DFT results

Calculations on p-type carriers in Mg₂SrN₂ (P-3m1, #164) with r²SCAN + SOC yield a Seebeck coefficient S at T = 900 K and doping concentration 1e+18 cm⁻³ of 844 μV/K, a Seebeck coefficient S at T = 900 K and doping concentration 1e+19 cm⁻³ of 646 μV/K, a Seebeck coefficient S at T = 900 K and doping concentration 1e+20 cm⁻³ of 448 μV/K and a Seebeck coefficient S at T = 900 K and doping concentration 1e+21 cm⁻³ of 256 μV/K. Calculations on SrAs₂O₆ (P6₃/mcm, #193) with DFT-r2SCAN yield a 298 K rms displacement ⟨u_c²⟩^(1/2) of strontium atoms of 0.069 angstrom, an rms vibrational amplitude of strontium in a direction perpendicular to c at 298 K of 0.082 angstrom, a 298 K rms displacement ⟨u_c²⟩^(1/2) of arsenic atoms of 0.071 angstrom, an rms vibrational amplitude of arsenic in a direction perpendicular to c at 298 K of 0.056 angstrom, a 298 K rms displacement ⟨u_c²⟩^(1/2) of oxygen atoms of 0.083 angstrom and an rms vibrational amplitude of oxygen in a direction perpendicular to c at 298 K of 0.076 angstrom. Calculations on electrons in Cu2ZnSiTe3S (Cm) with r²SCAN + SOC (remark: The undoped crystal's own electrons and holes change the coefficient by 10 μV/K or more up to 10¹⁸ per cm³ at 600 K and up to 10¹⁹ at 900 K, and the second set's often at heavier doping and lower temperature too. Those values hang on the gap, and on giving electrons and holes the same relaxation time. r2SCAN usually makes a gap too narrow. HSE06 gives these bands a gap of 1.02 eV) yield a largest ratio of power factor to scattering time at 300 K with a thermopower of at least 100 μV/K in magnitude of 2.3 ×10¹⁰ W/(m K² s), a largest ratio of power factor to scattering time at 600 K with a thermopower of at least 100 μV/K in magnitude of 11 ×10¹⁰ W/(m K² s) and a largest ratio of power factor to scattering time at 900 K with a thermopower of at least 100 μV/K in magnitude of 29 ×10¹⁰ W/(m K² s). Calculations on InSbS₃ (Pnma, #62) with r²SCAN+rVV10 and r²SCAN yield a frequency of the strongest Raman-active phonon of 289 1/cm, a strongest Raman peak area as % of total spectral area of 21, a Raman efficiency dS/dΩ of the most intense line of 6800 ×10⁻⁹ per cm per sr, a Raman efficiency (total) of 32000 ×10⁻⁹ per cm per sr and an average electronic contribution to the dielectric constant of 8.40. Calculations on Ir3Cu (R-3m) with DFT-r2SCAN yield a dimensionless electron–phonon coupling (EPC) strength λ of 0.31, a relative contribution of the three lowest phonon branches to λ of 31 %, a superconducting Tc of 0.00 K, a Tc (anisotropic) of 0.00 K, an electronic heat capacity coefficient renormalised by electron-phonon coupling of 8.3 mJ/(K² mol of formula units) and a density of states at the Fermi level for both spins of 0.67 per eV per atom. Calculations on MoYO₄ (C2/c, #15) with r²SCAN+U yield a magnetization M of 0.0 μ_B/atom. With DFT-r2SCAN, we obtain for RbHo2Cu3S5 (Cmcm) a nearest-neighbour bond length d(Cu–S) of 2.28 angstrom, a nearest-neighbour bond length d(Ho–S) of 2.65 angstrom and a nearest-neighbour bond length d(Rb–S) of 3.30 angstrom. With DFT-r2SCAN, we obtain for Nb5Ge3 (I4/mcm) a vibrational free energy at 50 K of 36 meV/atom, a vibrational free energy at 100 K of 33 meV/atom, a vibrational free energy at 200 K of 18 meV/atom, a vibrational free energy at 298 K of -7 meV/atom, a vibrational free energy at 600 K of -127 meV/atom and a vibrational free energy at 1000 K of -345 meV/atom.